Ti2Ni7 [Fmmm, orthorhombic] | PET-OMat-S (machine-learned potential) | formation enthalpy: -0.33 eV atom⁻¹